DFT results

- gaseous BBr2, name: boron dibromide: ωB97M-V without VV10//ωB97X-D3(BJ) permanent dipole moment (PDM) 0.39 D
- Cl–Ti pair (neutral atoms, isolated), lowest electronic state found, positive when Ti carries the partial positive charge: scalar-relativistic r2SCAN μ(R = 1.8 Å) 1.64 D, μ(R = 2 Å) 2.52 D
- gaseous GaH2(NH2), name: amidodihydridogallium: ωB97M-V without VV10//ωB97X-D3(BJ) permanent dipole moment (PDM) 0.76 D
- O–W pair (neutral atoms, isolated), lowest electronic state found, positive when W carries the partial positive charge: scalar-relativistic r2SCAN μ(R = 0.2 Å) -2.67 D, μ(R = 0.25 Å) -3.46 D, μ(R = 0.3 Å) -3.99 D, μ(R = 0.35 Å) -1.74 D, μ(R = 0.4 Å) -0.34 D, μ(R = 0.45 Å) -0.01 D
- Zr–Sb pair (neutral atoms, isolated), lowest electronic state found, positive when Sb carries the partial positive charge: scalar-relativistic r2SCAN μ(R = 0.8 Å) -4.40 D, μ(R = 0.9 Å) -4.77 D, μ(R = 1 Å) -5.00 D, μ(R = 1.1 Å) -4.84 D, μ(R = 1.2 Å) -3.55 D, μ(R = 1.3 Å) -1.69 D
- Cr–Kr pair (neutral atoms, isolated), lowest electronic state found, positive when Kr carries the partial positive charge: scalar-relativistic r2SCAN μ(R = 1.2 Å) -0.69 D, μ(R = 1.3 Å) -0.76 D, μ(R = 1.4 Å) -0.60 D, μ(R = 1.5 Å) -0.30 D, μ(R = 1.6 Å) 0.16 D, μ(R = 1.8 Å) 3.86 D
- Ti–Ni pair (neutral atoms, isolated), lowest electronic state found, positive when Ni carries the partial positive charge: scalar-relativistic r2SCAN μ(R = 1.1 Å) -3.91 D, μ(R = 1.2 Å) -3.87 D, μ(R = 1.3 Å) -0.86 D, μ(R = 1.4 Å) -0.92 D, μ(R = 1.5 Å) -1.04 D, μ(R = 1.6 Å) -1.19 D
- Sb–Au pair (neutral atoms, isolated), lowest electronic state found, positive when Au carries the partial positive charge: scalar-relativistic r2SCAN μ(R = 0.4 Å) -1.15 D, μ(R = 0.45 Å) 2.43 D, μ(R = 0.5 Å) 2.15 D, μ(R = 0.6 Å) -1.25 D, μ(R = 0.7 Å) -2.35 D, μ(R = 0.8 Å) -2.76 D
- gaseous TaCl5(thf), thf: tetrahydrofuran: PBE0-D3(BJ) dipole moment of the molecule, μ 6.20 D, HOMO energy level -8.30 eV, theoretical E_LUMO − E_HOMO 5.18 eV, E_ZPE 331.8 kJ/mol, standard molar entropy S°_m(298 K) 520 J/(mol K), strongest IR band position (harmonic) 352 cm⁻¹
- gaseous Mn(CO)5: PBE0-D3(BJ) dipole moment of the molecule, μ 0.68 D, HOMO energy level -6.46 eV, theoretical E_LUMO − E_HOMO 2.96 eV, E_ZPE 112.8 kJ/mol, standard molar entropy S°_m(298 K) 437 J/(mol K), strongest IR band position (harmonic) 2100 cm⁻¹
- gaseous [Au(triaz)]2, triaz: 1,3-diisopropyltriazenido: PBE0-D3(BJ) dipole moment of the molecule, μ 0.12 D, HOMO energy level -5.72 eV, theoretical E_LUMO − E_HOMO 4.61 eV, E_ZPE 1079.7 kJ/mol, standard molar entropy S°_m(298 K) 728 J/(mol K), strongest IR band position (harmonic) 1543 cm⁻¹
- gaseous HfMe2, name: dimethylhafnium: ωB97M-V without VV10//ωB97X-D3(BJ) (remark: the spin-orbit correction may lower a closed shell slightly too much) permanent dipole moment (PDM) 0.18 D
- an isolated pair of neutral As and Mo atoms, lowest electronic state found, positive if the Mo end is positive: scalar-relativistic r2SCAN μ(R = 1.3 Å) -1.37 D, μ(R = 1.4 Å) -0.24 D, μ(R = 1.5 Å) 0.59 D, μ(R = 1.6 Å) 1.25 D, μ(R = 1.8 Å) 2.24 D, μ(R = 2 Å) 2.91 D
- gaseous Ag(hfac)(PF3), hfac: hexafluoroacetylacetonato: PBE0-D3(BJ) dipole moment of the molecule, μ 4.40 D, HOMO energy level -7.50 eV, theoretical E_LUMO − E_HOMO 5.21 eV, E_ZPE 202.1 kJ/mol, standard molar entropy S°_m(298 K) 607 J/(mol K), strongest IR band position (harmonic) 1715 cm⁻¹
- gaseous SiMe3(NEt2): PBE0-D3(BJ) dipole moment of the molecule, μ 0.32 D, HOMO energy level -5.93 eV, theoretical E_LUMO − E_HOMO 5.69 eV, E_ZPE 656.9 kJ/mol, standard molar entropy S°_m(298 K) 484 J/(mol K), strongest IR band position (harmonic) 852 cm⁻¹
- gaseous Ag(C5Me5): PBE0-D3(BJ) dipole moment of the molecule, μ 2.31 D, HOMO energy level -5.07 eV, theoretical E_LUMO − E_HOMO 2.79 eV, E_ZPE 577.9 kJ/mol, standard molar entropy S°_m(298 K) 491 J/(mol K), strongest IR band position (harmonic) 3021 cm⁻¹
- gaseous SnH3(OiPr), name: trihydrido(isopropoxo)tin: ωB97M-V without VV10//ωB97X-D3(BJ) permanent dipole moment (PDM) 1.30 D
- gaseous Si2H6: ωB97X-D3(BJ) electric dipole magnitude 0.00 D
- Al–Zr pair (neutral atoms, isolated), lowest electronic state found, positive when Zr carries the partial positive charge: scalar-relativistic r2SCAN μ(R = 0.2 Å) -1.66 D, μ(R = 0.25 Å) 0.60 D, μ(R = 0.3 Å) 0.98 D, μ(R = 0.35 Å) 1.76 D, μ(R = 0.4 Å) 2.65 D, μ(R = 0.45 Å) 3.34 D
- gaseous InMe3(C2H4): PBE0-D3(BJ) dipole moment of the molecule, μ 1.63 D, HOMO energy level -6.77 eV, theoretical E_LUMO − E_HOMO 5.95 eV, E_ZPE 416.1 kJ/mol, standard molar entropy S°_m(298 K) 475 J/(mol K), strongest IR band position (harmonic) 1007 cm⁻¹
- gaseous CH3N(CH3)Si(N(CH3)2)(SiH3)N(CH3)CH3: ωB97X-D3(BJ) electric dipole magnitude 1.64 D
- an isolated pair of neutral Li and Fe atoms, lowest electronic state found, positive if the Fe end is positive: scalar-relativistic r2SCAN μ(R = 0.3 Å) 1.95 D, μ(R = 0.35 Å) 2.11 D, μ(R = 0.4 Å) 2.28 D, μ(R = 0.45 Å) 2.42 D, μ(R = 0.5 Å) 2.53 D, μ(R = 0.6 Å) 2.60 D
- gaseous Hf(NMe2)3(hmds), hmds: bis(trimethylsilyl)amido: PBE0-D3(BJ) dipole moment of the molecule, μ 1.16 D, HOMO energy level -5.82 eV, theoretical E_LUMO − E_HOMO 5.49 eV, E_ZPE 1241.5 kJ/mol, standard molar entropy S°_m(298 K) 833 J/(mol K), strongest IR band position (harmonic) 884 cm⁻¹
- gaseous SnH(CF3), name: hydrido(trifluoromethyl)tin: ωB97M-V without VV10//ωB97X-D3(BJ) permanent dipole moment (PDM) 3.07 D
- gaseous ZnCl: ωB97X-D3(BJ) electric dipole magnitude 2.84 D
- gaseous TiF(NMe2)3: PBE0-D3(BJ) dipole moment of the molecule, μ 2.25 D, HOMO energy level -6.18 eV, theoretical E_LUMO − E_HOMO 5.61 eV, E_ZPE 648.9 kJ/mol, standard molar entropy S°_m(298 K) 537 J/(mol K), strongest IR band position (harmonic) 2976 cm⁻¹
- gaseous Ru(acac)3, acac: acetylacetonate: PBE0-D3(BJ) static dipole moment 0.67 D, HOMO energy level -5.44 eV, theoretical frontier orbital energy gap 3.17 eV, ZPVE 894.8 kJ/mol, S° at 298 K 703 J/(mol K)
- gaseous NiMe2(cod), cod: 1,5-cyclooctadiene: PBE0-D3(BJ) dipole moment of the molecule, μ 4.00 D, HOMO energy level -5.97 eV, theoretical E_LUMO − E_HOMO 5.00 eV, E_ZPE 671.8 kJ/mol, standard molar entropy S°_m(298 K) 446 J/(mol K), strongest IR band position (harmonic) 3007 cm⁻¹
- Sr–Y pair (neutral atoms, isolated), lowest electronic state found, positive when Y carries the partial positive charge: scalar-relativistic r2SCAN μ(R = 0.3 Å) -0.39 D, μ(R = 0.35 Å) -0.22 D, μ(R = 0.4 Å) -0.26 D, μ(R = 0.45 Å) -0.39 D, μ(R = 0.5 Å) -0.23 D, μ(R = 0.6 Å) -0.30 D
- gaseous RuH(CH2CHCHCH2)I(CO)2: ωB97X-D3(BJ) (remark: a species has a lower, rearranged form) electric dipole magnitude 5.59 D
- K–Zn pair (neutral atoms, isolated), lowest electronic state found, positive when Zn carries the partial positive charge: scalar-relativistic r2SCAN μ(R = 0.2 Å) 0.52 D, μ(R = 0.25 Å) 0.55 D, μ(R = 0.3 Å) -0.05 D, μ(R = 0.35 Å) -2.30 D, μ(R = 0.4 Å) -3.19 D, μ(R = 0.45 Å) -4.95 D
- gaseous Ag2(C10H19N2)2 (C10H19N2 has SMILES CC(C)(C)N=C1CCC(C)(C)[N-]1), from the crystal with space group P21/c, 2 formula units per primitive cell: rev-vdW-DF2 magnitude of the molecular dipole 0.00 D, average Ag-N bond distance 2.095 Å, mean bridged Ag-Ag distance 2.679 Å